Formula & Space group & Case & Method & Remark & Result \\
\hline
Fe$_{2}$Pb$_{2}$OS$_{2}$F$_{2}$ & I4/mmm & - & r2SCAN+rVV10 & doubtful: the run may have ended in a false, metastable or unconverged electronic or spin state & density of states within about 0.2 eV of the Fermi level 0.227 states/eV per atom; spin polarisation near the Fermi level -99.76 % \\
Sc2ZnAl & P4/mmm & +3% biaxial strain in the (110) plane & DFT (LDA) & - & density of states within about 0.2 eV of the Fermi level 0.702 states/eV per atom; mean Fermi velocity 3.280 10⁵ m/s \\
CuBe$_{5}$ & F$\bar{4}$3m & - & hybrid DFT (HSE06) & - & density of states within about 0.2 eV of the Fermi level 0.125 states/eV per atom; shear modulus (Hill average) 142.8 GPa; Young's modulus (Hill average) 313.3 GPa; elastic constant C11 318.9 GPa; elastic constant C12 34.96 GPa; elastic constant C44 143.3 GPa \\
PtFeF$_{6}$ & R$\bar{3}$ & using the CuPtF$_{6}$ cell parameters & DFT (r2SCAN) & - & density of states within about 0.2 eV of the Fermi level 0.298 states/eV per atom; spin polarisation near the Fermi level -100 %; largest spin moment on one atom 3.929 μB \\
TiMoGe2Si2 & Amm2 & - & DFT-PBEsol & - & density of states within about 0.2 eV of the Fermi level 0.421 states/eV per atom \\
Al$_{2}$B & P6$_{3}$/mmc & using the Al$_{2}$C cell parameters & SCAN+rVV10 & - & density of states within about 0.2 eV of the Fermi level 0.287 states/eV per atom \\
VNi6Cd & P4/mmm & - & HISS & - & density of states within about 0.2 eV of the Fermi level 0.355 states/eV per atom \\
A15 Mo3Si & Pm-3n & - & DFT (LDA) & doubtful & density of states within about 0.2 eV of the Fermi level 0.401 states/eV per atom \\
CoMn$_{3}$ & Pm$\bar{3}$m & using the Mn$_{3}$Ir cell parameters & GAM & - & density of states within about 0.2 eV of the Fermi level 1.110 states/eV per atom; mean Fermi velocity 2.315 10⁵ m/s; spin polarisation near the Fermi level -67.22 %; largest spin moment on one atom 3.957 μB \\
SnSi6C & P3m1 & at 5 GPa & hybrid DFT (HSE06) & - & density of states within about 0.2 eV of the Fermi level 0.115 states/eV per atom \\
Co$_{3}$Fe$_{2}$Mn & P4/mmm & +2.4% (110) biaxial strain & r2SCAN+rVV10 & - & density of states within about 0.2 eV of the Fermi level 0.225 states/eV per atom; spin polarisation near the Fermi level 29.03 %; largest spin moment on one atom 3.427 μB; energy relative to the unstrained cell 16.99 meV/atom; mean in-plane stress, positive in tension 9.340 GPa \\
GaNb$_{2}$ & P$\bar{6}$2m & using the Nb$_{2}$Si cell parameters & hybrid DFT (HSE06) & - & density of states within about 0.2 eV of the Fermi level 0.414 states/eV per atom \\